DFT results

We ran r²SCAN on Ti4PtIn (C2/m) and found that its absorptive part of the interband relative permittivity at 3 eV is 15 and its absorptive part of the interband relative permittivity at 5 eV is 9.2.
We ran r²SCAN on cubic TaNbMoCr (F-43m, #216) and found that its absorptive part of the interband relative permittivity at 0.5 eV is 53, its absorptive part of the interband relative permittivity at 0.75 eV is 54, its absorptive part of the interband relative permittivity at 1 eV is 43, its absorptive part of the interband relative permittivity at 1.25 eV is 28, its absorptive part of the interband relative permittivity at 1.5 eV is 23 and its absorptive part of the interband relative permittivity at 2 eV is 23.
When orthorhombic TbNiGe2 (Cmcm, #63) is calculated with r²SCAN, the absorptive part of the interband relative permittivity at 3 eV is 13 and the absorptive part of the interband relative permittivity at 5 eV is 11.
We ran r²SCAN on monoclinic PdBiAs2 (C2/m, #12) and found that its absorptive part of the interband relative permittivity at 0.5 eV is 25, its absorptive part of the interband relative permittivity at 0.75 eV is 34, its absorptive part of the interband relative permittivity at 1 eV is 28, its absorptive part of the interband relative permittivity at 1.25 eV is 31, its absorptive part of the interband relative permittivity at 1.5 eV is 26 and its absorptive part of the interband relative permittivity at 2 eV is 22.
When cubic Ca3Co4Ga4 (I-43m, #217) is calculated with r²SCAN, the absorptive part of the interband relative permittivity at 0.5 eV is 63, the absorptive part of the interband relative permittivity at 0.75 eV is 43, the absorptive part of the interband relative permittivity at 1 eV is 36, the absorptive part of the interband relative permittivity at 1.25 eV is 31, the absorptive part of the interband relative permittivity at 1.5 eV is 22 and the absorptive part of the interband relative permittivity at 2 eV is 16.
When orthorhombic ZrRhPtCu (Pmmm, #47) is calculated with r²SCAN, the absorptive part of the interband relative permittivity at 0.5 eV is 11, the absorptive part of the interband relative permittivity at 0.75 eV is 11, the absorptive part of the interband relative permittivity at 1 eV is 14, the absorptive part of the interband relative permittivity at 1.25 eV is 19, the absorptive part of the interband relative permittivity at 1.5 eV is 25 and the absorptive part of the interband relative permittivity at 2 eV is 42.
We ran r²SCAN on orthorhombic Y2Rh3Ir2B4 (Fmmm, #69) and found that its absorptive part of the interband relative permittivity at 3 eV is 12 and its absorptive part of the interband relative permittivity at 5 eV is 8.8.
We ran r²SCAN on Ho3Pt4 (R-3) and found that its absorptive part of the interband relative permittivity at 0.5 eV is 69, its absorptive part of the interband relative permittivity at 0.75 eV is 49, its absorptive part of the interband relative permittivity at 1 eV is 42, its absorptive part of the interband relative permittivity at 1.25 eV is 35, its absorptive part of the interband relative permittivity at 1.5 eV is 28 and its absorptive part of the interband relative permittivity at 2 eV is 21.
We ran r2SCAN+rVV10 on rhombohedral Ba5La3Se8 (R-3m, #166) and found that its absorptive part of the interband relative permittivity at 3 eV is 0.31 and its absorptive part of the interband relative permittivity at 5 eV is 5.9.
We ran r²SCAN on ZrRuPdGa (I-4m2) and found that its absorptive part of the interband relative permittivity at 0.5 eV is 24, its absorptive part of the interband relative permittivity at 0.75 eV is 16, its absorptive part of the interband relative permittivity at 1 eV is 18, its absorptive part of the interband relative permittivity at 1.25 eV is 19, its absorptive part of the interband relative permittivity at 1.5 eV is 20 and its absorptive part of the interband relative permittivity at 2 eV is 21.
We ran r²SCAN on Ba2CuIO6 (I4/mmm) and found that its absorptive part of the interband relative permittivity at 3 eV is 0.81 and its absorptive part of the interband relative permittivity at 5 eV is 1.8.
When Nb2Co2Pt (P4/mbm) is calculated with r²SCAN, the absorptive part of the interband relative permittivity at 3 eV is 30 and the absorptive part of the interband relative permittivity at 5 eV is 12.